When Mn(Ga)–Liᵢ in α-gallium nitride (charge 0, spin 5/2, about Cs symmetry, nucleus: Ga with 4 N at 1.93 to 1.96 Å, 3.14 Å from the atom with the most spin, mean of 2 alike) is calculated with hybrid DFT (HSE06), the e²qQ/h for ⁶⁹Ga is -5.43 MHz, the nuclear quadrupole coupling asymmetry η is 0.16, the local spin population from Voronoi analysis is 0.006 electrons, the integrated s spin density inside the atomic PAW sphere is 0.002 electrons, the p-orbital spin population in the atom's PAW sphere is 0.001 electrons and the d contribution to the site's PAW-sphere spin magnetisation is 0.002 electrons.
We ran hybrid DFT (HSE06) on Hf(Ga)–Li(Ga) in β-gallium oxide (charge +1, spin 1, on the Ga site with 4 O at a mean 1.84 Å and the Ga site with 6 O at a mean 2.00 Å, about C1 symmetry, nucleus: Ga with 6 O at 1.93 to 2.06 Å, 2.01 Å from the atom with the most spin) and found that its e²qQ/h for ⁶⁹Ga is 12.3 MHz, its nuclear quadrupole coupling asymmetry η is 0.60, its local spin population from Voronoi analysis is -0.007 electrons, its integrated s spin density inside the atomic PAW sphere is -0.004 electrons and its p-orbital spin population in the atom's PAW sphere is -0.007 electrons.